With harmonic transition-state theory on rev-vdW-DF2, we obtain for cyclo[CCHCHCHCH]* + O* → cyclo[CCCHCHCH]* + OH* on Rh(100) (remark: this method missed its lab check on barriers) a log₁₀(k_1/s⁻¹), forward step, per site with θ = 1 for each adsorbed reactant, T = 200 °C of 1.5, a log₁₀(k_1/s⁻¹), forward step, per site with θ = 1 for each adsorbed reactant, T = 300 °C of 3.4, a log₁₀(k_1/s⁻¹), forward step, per site with θ = 1 for each adsorbed reactant, T = 400 °C of 4.7 and a log10 of the reverse rate constant in s⁻¹ at 300 °C, per site at unit coverages of 4.4.
Calculations on the band of the antisymmetric B-H stretch of BH2 bonded to two Si (one mode per cell) at the reacting site after the step B2H6(g) → BH3* + BH3(g) (at the two atoms of one dimer (bare Si and bare Si)) on otherwise H-covered Si0.25Ge0.75(001)-2×1 (2.5 nm² cell) with rev-vdW-DF2 (remark: the product may have lower forms) yield an avg. bond length (stretching bonds) of 1.207 Å.
Calculations on Al(CH3)2BrCl(ads) → Al(CH3)2Cl(ads) + Br(ads) on Al-terminated D023-ZrAl3(110) with rev-vdW-DF2 (remark: this method puts whole depositions too far uphill) yield a surface reaction energy ΔE, each adsorbate in its own cell of -0.49 eV.
Calculations on a lone Pd ad-atom directly on TiC(100), with no layer in between (unreacted with the surface) with DFT (PBEsol) (remark: the same calculation in r2SCAN+rVV10 missed its lab check) yield a single-atom adsorption strength relative to the gas-phase atom (higher = more strongly bound) of 3.59 eV.
With PBEsol (partly with r²SCAN force constants) + T-matrix and Boltzmann transport, we obtain for N_i in 4H-SiC (4H phase, 1 × 10^20 cm^-3 of defects with charge -1, ignoring scattering by free carriers, mean over crystal directions) (remark: the same calculation in r2SCAN missed its lab check on dopants that give free carriers; the defect's scattering is probably a little low; from a small supercell, whose images affect the defect strongly) a drop in κ_lat at T = 300 K of 63 % and an additional thermal resistivity at 300 K of 3.9 m K/kW.
With rev-vdW-DF2, we obtain for an ordered monolayer of the carboxylic acid C8H8O2 (R-COOH → RCOO* + H*, R = benzyl, H* on a surface anion) on bare w-ZnO(10-10) (molecular coverage 3.98 nm⁻², 2 per periodic cell) (remark: this kind of calculation missed its lab check) a molecular layer thickness, taken as the vertical distance from the uncoated surface's top atom to the layer's top atom, H not counted of 6.9 Å.
With DD-PBE0 on HSE06 geometries, we obtain for C on O's site next to W on Hf's site in monoclinic HfO2 (P21/c) (charge -1, spin 1/2, on the O site with 4 Hf at a mean 2.20 Å, about C1 symmetry, nucleus: W with 1 C at 1.85 Å and 6 O at 2.00 to 2.71 Å, part of the defect and with the most spin) (remark: transition-metal guests' couplings missed their lab check; much of the isotropic part may be the PAW potential's error; the PAW potential made test molecules' isotropic parts too large; the orbital term is left out, and may be large; the isotropic part lacks core polarization) a tungsten-183 isotropic HFCC of -233 MHz.
Calculations on the reaction 3 Al(CH3CH(CH2)CH3)3(g) + Ni(EtCp)2(g) → NiAl3(s) + 2 cyclo[C(CHCH3)CHCHCHCH](g) + 9 CH3C(CH2)CH3(g) + 11/2 H2(g) with RPBE//rev-vdW-DF2 (remark: this method missed its lab check, putting depositions too far uphill) yield a reaction energy (electronic) of 3.60 eV, a Gibbs free energy of reaction at 200 °C and 1 bar partial pressure of each gas of -6.69 eV, a Gibbs free energy of reaction at 300 °C and 1 bar partial pressure of each gas of -8.51 eV and a Gibbs free energy of reaction at 400 °C and 1 bar partial pressure of each gas of -10.33 eV.
With DFT (r2SCAN), we obtain for InAs (F-43m) with a substitutional mercury concentration of 1.1×10²¹ cm⁻³ (6.25% of the indium sublattice) (neutral dopant repeated periodically, cell clamped at the dopant-free r2SCAN+rVV10 lattice, SO coupling ignored) (remark: not checked against measurements) an E_V − E_F of 0.256 eV and a conduction band edge energy measured from the Fermi level of 0.279 eV.
Calculations on the reaction TiCpCl3* → TiCpCl2* + Cl* on Si/Ti-terminated Ti5Si3(0001) with rev-vdW-DF2 (remark: this method puts whole depositions too far uphill; the program warned about an electronic state; an adsorbate's ring lies on the surface, and has nearly left its metal) yield a surface reaction energy ΔE, each adsorbate in its own cell of -2.63 eV.
Calculations on B trapped at a vacancy of Ir in IrO2 (P42/mnm) (B next to 3 O) with r²SCAN+rVV10 on rescaled r²SCAN geometries (remark: not checked against measurements) yield an interstitial B–vacancy binding energy without zero-point correction (positive = attractive) of 4.91 eV and a trapping energy of interstitial boron at the vacancy (positive if trapping is favourable, including r2SCAN zero-point energy) of 4.91 eV.
Calculations on the aqueous reaction Si(CH3)2(OSiH3)(CH=CH2) + H3PO4 → Si(CH3)2(CH=CH2)(OP(O)(OH)2) + SiH3(OH) (undissociated molecules at 1 mol/L in pure water, no explicit solvent) with DLPNO-CCSD(T)/CBS//B3LYP-D4 plus ωB97M-V/SMD solvation (remark: checked against only a few measurements) yield a ΔG_rxn at 25 °C of 1.5 kJ/mol.
Calculations on the (Ga_Zr + C_O) complex in monoclinic ZrO2 (P2_1/c) (charge +2, spin 1/2, on the O site with 3 Zr at a mean 2.09 Å, about C1 symmetry, nucleus: Zr with 7 O at 2.05 to 2.28 Å, 3.11 Å from the atom with the most spin) with r²SCAN on HSE06 geometries yield a quadrupole interaction constant eQV_zz/h for zirconium-91 of -21.1 MHz and a net spin within the atom's Voronoi cell of 0.007 electrons.
With hybrid DFT (HSE06), we obtain for a Ge DB (three Ge back bonds) with the DB atom replaced by N near the GeO2/Ge(001) interface (1.4 Å from interface 2 on the Ge side) (remark: one site in one model; this method missed its lab check) a Fermi-contact term A_iso for Ge-73, atom of highest spin density, q = -1 of -315.3 MHz.
Calculations on Zr (P6_3/mmc) (pure shear stress on the (10-10) plane in the [-12-10] direction) with DFT (r2SCAN) yield a lowest phonon frequency on a small supercell's q-grid at shear strain γ = 7.9% (zone-center acoustic modes omitted, negative for an unstable mode) of 0.98 THz.
With r²SCAN-D4/SMD//B3LYP-D4, we obtain for In-As bond breaking by OH⁻(aq) in InAs modeled as an In(OH)2(H2O)-AsH2 cluster (explicit solvation by 3 extra waters, 1 molar etchant, hydrolytic mechanism) (remark: this method missed its lab check; the metal has fewer neighbors than in many solids, so may react far more easily than its film; the metal may hold too few waters; ωB97M-V's barriers on metals are below measured ones) a per-bond log10 TST rate (rate in s⁻¹) for 1 M etchant at T = 25 °C of -4.6.
Calculations on the reaction Co* + H(Me2amd)(g) → Co(Me2amd)* + H* (on O) (Me2amd = N,N'-dimethylacetamidinate) at a top Co atom (originally bonded to 5 O) on clean CoO(100) (1.42 nm² surface cell) with r²SCAN+rVV10 (remark: not checked against measurements; a state may be metastable) yield a reaction energy for uptake of the ligand of -1.41 eV.
With DFT (r2SCAN), we obtain for a Ga atom (bonded to 4 O; 3.97 Å from the defect) at an O vacancy (charge 0; the missing O was bonded to 1 Ga and 2 Zn; nearest metals Zn at 1.3 Å, Ga at 1.6 Å, Zn at 2.2 Å, Zn at 3.4 Å and Ga at 3.4 Å) in amorphous Ga-Zn oxide (Ga:Zn = 1:2) (remark: such values missed their lab check; a learned potential made the glass) a ⁷¹Ga quadrupolar coupling constant C_Q of 11.4 MHz and an asymmetry η_Q of the quadrupole coupling tensor of 0.42.
Calculations on initially bare Ir(100), after adsorbing 13.6 Br per nm² (1.18 nm² cell) with r²SCAN+rVV10 (remark: a rebuilt layer, which a real surface needn't reach) yield an initial-state mean Bader charge of the surface iridium atoms that go on to bond 1 added Br of -0.06 e, a q_Ir from Bader analysis, averaged over surface Ir with 1 bonded added Br, after modification of 0.10 e, an initial mean bond distance to back-bonded Ir neighbors, intact bonds, for surface Ir that takes up 1 added Br of 2.670 Å and a mean d(Ir–Ir) of intact back bonds, post-modification, surface Ir with 1 added Br of 2.676 Å.
Calculations on gadolinium-doped tetragonal Hf0.5Zr0.5O2 (space group P42/nmc) with Gd on 12.5% of its cation sites and compensating vacancies on 3.12% of its O sites (Hf14Zr14Gd4O62 SQS supercell, one configuration, matched to the polar phase's (001) plane at +2% biaxial strain, own lowest-energy orientation) with DFT-LDA (remark: the same calculation in r2SCAN+rVV10 missed its lab check; the tetragonal cell is distorted, and is tetragonal only on average) yield an energy relative to the polar orthorhombic Pca2_1 film of 3.8 meV per formula unit.
Calculations on a near-interface C dangling bond with three Si back-bonds at Al2O3/4H-SiC(0001) (0.9 Å into the 4H-SiC from interface 2, the C face, (000-1), of 4H-SiC against Al2O3, total charge 0, reaction: C-H → bare C + H on a nearby anion) with HISS + transition-state theory with a kT/h prefactor (remark: one path at one site in one model; a higher saddle may be missing; the same calculation in HSE06 missed its lab check) yield a log10(k_forward [s⁻¹]), ZPE included, at 125 °C of -39.8, a log10(k_forward [s⁻¹]), ZPE included, at 400 °C of -18.0, a log10 of the ZPE-corrected reverse rate constant in s⁻¹ at 125 °C of 1.9 and a log10 of the ZPE-corrected reverse rate constant in s⁻¹ at 400 °C of 6.6.
Calculations on Cr_Ga in Ga1 P1 (ground-state configuration in each charge state) with hybrid DFT (HSE06) (remark: not checked against measurements) yield a Fermi level above E_V at which the stable charge state changes between +1 and 0, for a hydrostatic volume change of -1.5% of 0.281 eV, a Fermi level above E_V at which the stable charge state changes between +1 and 0, for a hydrostatic volume change of +1.5% of 0.274 eV, a defect level (+1/0) above E_v with -2% biaxial strain in the (001) plane, in the energetically preferred orientation of 0.102 eV, a defect level (+1/0) above E_v with +2% biaxial strain in the (001) plane, in the energetically preferred orientation of 0.067 eV, a defect level E(+1/0) − E_v in the most stable orientation, uniaxially stressed along [110] to -1% strain of 0.202 eV and a defect level E(+1/0) − E_v in the most stable orientation, uniaxially stressed along [110] to +1% strain of 0.190 eV.
With harmonic transition-state theory on optB88-vdW//rev-vdW-DF2, we obtain for the reaction Pt(CH3)3(Cp)* → Pt(cyclo[CCHCHCHCH])(CH3)3* + H* on Si-terminated PtSi(011) (axes b < a < c) precovered with 2.5 H per nm² (surface cell area 1.58 nm²) (remark: the same calculation in rev-vdW-DF2 missed its lab check on clean surfaces' barriers; any barrier to entering the layer is left out; may be too fast, as any rise to the separated fragments isn't counted) a log10 of the reactive uptake coefficient at 300 °C, excluding site blocking by the layer of -2.8.
With rev-vdW-DF2//r²SCAN+rVV10, we obtain for the reaction H2O(g) → OH* + H* (dissociative adsorption; OH goes to the Ga atom and H to the As atom) at two bonded surface atoms (bare Ga and bare As) on clean GaAs(111)A-(2×2) surface (1.66 nm² surface cell) (remark: r2SCAN+rVV10 missed its lab check on barriers) an E_a (relative to the adsorbed state) of 1.23 eV, a saddle-point energy relative to the separated reactants of 0.85 eV and a ΔE‡_rev of 0.84 eV.